DFT results

r2SCAN gives an O atom (bonded to 2 In and 1 Ga; 2.53 Å from the defect) at an O vacancy (charge +2; the missing O was bonded to 2 In and 2 Zn; nearest metals In at 2.4 Å, Zn at 2.4 Å, Zn at 2.5 Å, In at 2.7 Å and Ga at 3.4 Å) in low-density a-InGaZnO₄ model with ρ = 5.24 g·cm⁻³ (remark: not checked against measurements; a learned potential made the glass; without the cell's charged background, about 0.2 eV higher per unit of positive charge; with the core hole its sign may differ) an initial-state O 1s binding-energy shift (relative to its element's mean in the defect-free film) of 0.15 eV and an initial-state O 1s binding-energy shift (relative to the same atom without the defect) of 0.56 eV.